Relaxed structures from a DFT study of Zr on La's site next to interstitial O in La2O3 (P-3m1)

They can include metastable forms, forms that only their symmetry keeps from distorting, and reference structures, such as a clean host or a free molecule. Many lattices were held, and may come from another functional. Learned potentials proposed many of the starting structures, and made any amorphous part.

A supercell with the defect (47 La, 73 O and 1 Zr atoms, net moment 1 μB), relaxed in HSE06:
121
Lattice="0 13.6321 0 11.8057 -6.816 0 0 -6.816 -12.254" pbc="T T T"
O 9.261 0.815 -12.253
O 9.855 -9.851 -12.24
O 0.316 -6.969 -12.22
O 3.963 0.002 -12.247
La 5.942 -7.951 -10.74
La 9.845 -7.929 -10.743
La 3.929 -4.572 -10.729
La 0.008 -4.548 -10.711
La 7.868 -4.484 -10.741
La 5.854 -1.157 -10.701
La 1.949 -1.133 -10.736
La 9.859 -1.046 -10.749
La 3.981 2.245 -10.734
La 0.027 2.313 -10.742
La 7.948 2.257 -10.742
La 1.985 5.674 -10.736
O 7.876 -9.103 -10.061
O 5.919 -5.675 -10.104
O 9.843 -5.599 -10.117
O 0.02 -2.286 -10.05
O 3.881 -2.311 -10.089
O 11.787 -2.254 -10.065
O 7.895 -2.229 -10.055
O 1.982 1.144 -10.11
O 4.003 4.509 -10.113
O 1.972 -5.663 -10.039
O 5.947 1.146 -10.049
O 9.93 1.203 -9.844
O 5.909 -7.944 -8.312
O 9.848 -7.915 -8.278
O 3.952 -4.551 -8.287
O 7.868 -4.518 -8.304
O 1.979 -1.121 -8.305
O 5.868 -1.141 -8.259
O 0.019 2.281 -8.315
O 3.949 2.266 -8.301
O 2.003 5.662 -8.274
O 0.07 -4.516 -8.204
O 9.847 -1.114 -8.249
O 7.881 2.28 -8.23
La 5.917 -5.68 -7.652
La 9.845 -5.642 -7.685
La 7.884 -2.236 -7.652
La 1.98 1.142 -7.652
La 3.967 4.532 -7.652
La 0 4.561 -7.654
La 7.88 4.55 -7.654
La 0.013 -2.253 -7.642
La 3.914 -2.287 -7.627
La 5.925 1.146 -7.633
La 9.876 1.164 -7.561
La 1.995 7.935 -7.62
O 7.85 -6.789 -6.143
O 2.027 -3.363 -6.079
O 5.917 -3.433 -6.099
O 9.855 -3.416 -6.144
O 0.028 0.036 -6.127
O 3.879 0.018 -6.074
O 7.841 -0.02 -6.086
O 1.94 3.353 -6.102
O 5.889 3.432 -6.116
O 9.862 3.482 -6.115
O 0.041 6.768 -6.087
O 3.973 6.816 -6.106
La 9.845 -7.967 -4.699
La 7.851 -4.531 -4.696
La 0.018 2.273 -4.683
La 3.946 -4.536 -4.6
La 1.993 -1.122 -4.603
La 5.927 -1.133 -4.595
La 9.85 -1.135 -4.614
La 3.909 2.259 -4.586
La 7.856 2.28 -4.609
La 1.945 5.676 -4.588
La 5.884 5.682 -4.626
La 0.022 9.12 -4.589
O 9.834 -5.679 -4.046
O 9.848 1.168 -3.997
O 3.907 4.532 -3.96
O 7.901 4.557 -3.964
O 3.969 -2.273 -3.939
O 7.882 -2.3 -3.946
O 5.898 1.142 -3.945
O 1.919 1.167 -3.893
O -0.001 4.489 -3.918
O 11.787 4.572 -3.943
O 1.969 7.955 -3.946
O 5.927 7.977 -3.938
O 8.085 -4.657 -2.217
O 2.01 -1.153 -2.21
O 5.928 -1.136 -2.151
O 9.845 -1.082 -2.237
O 7.869 2.276 -2.184
O 5.865 5.659 -2.244
O 9.844 5.928 -2.217
O 0.003 9.111 -2.165
O 3.934 9.085 -2.154
O 11.55 -4.687 -2.091
O 3.93 2.267 -2.143
O 1.955 5.682 -2.15
Zr 9.817 -5.688 -1.915
La 3.954 -2.272 -1.52
La 7.925 -2.276 -1.502
La 11.756 -2.273 -1.48
La 1.941 1.102 -1.471
La 5.903 1.134 -1.51
La 9.84 1.154 -1.536
La 3.927 4.541 -1.531
La 7.861 4.556 -1.541
La 5.908 7.941 -1.533
La 1.96 7.956 -1.509
La 0.019 11.414 -1.499
O 6.019 -3.479 -0.071
O 9.822 3.543 -0.084
O 3.923 0.013 -0.001
O 7.893 -0.016 -0.019
O 11.8 -0.017 -0.014
O 1.873 3.353 -0.037
O 5.935 3.424 -0.002
O 7.434 6.563 -0.035
O 1.938 10.245 -0.008
